Computed values

Calculations on the band of the antisymmetric C-H stretch of CH3 bonded to C (the higher in wavenumber of 2 such; one mode per cell) at the reacting site after the step Hf(NEtMe)4 → Hf(NEtMe)3* + NEtMe* on bare α-quartz SiO2(0001), closed by siloxane bridges (1.4 nm² surface cell) with r2SCAN+rVV10 (remark: not checked against measurements; the product may have lower forms) yield an infrared intensity (per cell, field normal to the surface) of 2.5 km/mol.
With RPBE//rev-vdW-DF2, we obtain for *CH<sub>3</sub>CH(CH<sub>3</sub>)NH<sub>2</sub> → *CH<sub>3</sub>CH(CH<sub>3</sub>)NH + *H on the Al/Ni-terminated NiAl(110) facet an activation barrier from the adsorbed reactant of 1.18 eV and an energy of the transition state relative to the gas-phase reactant of 0.77 eV.
Calculations on the gas-phase dissociation SbFBr → SbF + Br with ωB97M-V//ωB97X-D3(BJ) (remark: not checked against measurements) yield a bond dissociation energy at 0 K of 2.72 eV.
With r2SCAN+rVV10, we obtain for the reaction H* + H* → H2(g) (recombinative desorption) at neighbouring atoms of two dimers in one row (Si-H and Si-H) on otherwise clean silicon(001)-2×1 with one germanium atom in the nearest like top site not bonded to the site (2.36 nm² supercell) (remark: not checked against measurements; a bare dimer is flat rather than buckled in some state) a reaction energy (to the separated products) of 1.95 eV and a reaction energy (to the adsorbed products, before desorption) of 2.12 eV.
With r2SCAN+rVV10, we obtain for isolated Ru atom on a suspended pristine InSe monolayer (relaxed adsorption geometry) (remark: this method missed its lab check) a distance from the sheet's mid-plane of 4.09 Å.
With r2SCAN+rVV10//rev-vdW-DF2, we obtain for *SiF<sub>2</sub>N(CH<sub>3</sub>)<sub>2</sub> → *N(CH<sub>3</sub>)<sub>2</sub> + *SiF<sub>2</sub> on the Si-terminated (10-12) facet of NbSi<sub>2</sub> (remark: the same calculation in rev-vdW-DF2 missed its lab check) an activation barrier from the adsorbed reactant of 1.08 eV.
Calculations on an In atom (bonded to 6 O; 3.84 Å from the defect) at an O vacancy (charge +2; the missing O was bonded to 1 In, 1 Ga and 2 Zn; nearest metals Zn at 1.9 Å, Ga at 2.1 Å, Zn at 2.5 Å, In at 3.0 Å and Ga at 3.1 Å) in amorphous InGaZnO<sub>4</sub> with HSE06 on r2SCAN geometries (remark: such values missed their lab check, which had only other elements; a learned potential made the glass) yield a quadrupole coupling C_Q of ¹¹⁵In of 180 MHz.
With RPBE//rev-vdW-DF2, we obtain for H adatom on Ru(0001) precovered with 10.1 H atoms per nm² (supercell area of 1.59 nm²) (remark: the same calculation in rev-vdW-DF2 missed its lab check on clean surfaces; the search may have missed a lower arrangement of the layer) a formation energy (against H2(g)) of -0.39 eV.